First-principles data

crystal & symmetry & theory & calculated band gap [eV] \\
\hline
YbTe$_3$O$_8$ & P$\bar{1}$ & HSE & 0.0 \\
Ca5Sn2P6 & Pbam & HSE & 1.2 \\
Zr$_2$AgIn & P4/mmm & r²SCAN & 0.0 \\
Ca4SiBr4 & C2/m & HSE & 1.0 \\